First-principles data

Task: estimate the r2SCAN+SOC result for rhombohedral Zr4C3P (#166).
Answer: cell volume per atom 14 Å^3/atom